Simulation summary

When tin replacing palladium (Sn_Pd) in B2 PdAl in Pm3̄m (12.5% Sn doping) is calculated with HISS, the DOS near EF (about ±0.4 eV) is 0.179 states/eV per atom.
We ran rVV10 on tetragonal NbCoAl₅ in P4/mmm and found that its DOS near EF (about ±0.4 eV) is 0.503 states/eV per atom.
When Ti4Si2CN in P-3m1 is calculated with r²SCAN, the DOS near EF (about ±0.4 eV) is 0.394 states/eV per atom.
We ran r²SCAN on monoclinic PdZn₃ in C2/m and found that its DOS near EF (about ±0.4 eV) is 0.272 states/eV per atom.